First-principles data

The (010) surface of Ca2Pd2Ge in C2/c (11.2 Å film) was studied in r2SCAN+SOC, where its N(E) within ~0.2 eV of EF equals 0.478 states/eV per atom.

Within r2SCAN+rVV10, hexagonal Al1 Mg1 Zr1 in P-62m is found to have a N(E) within ~0.2 eV of EF of 0.487 states/eV per atom.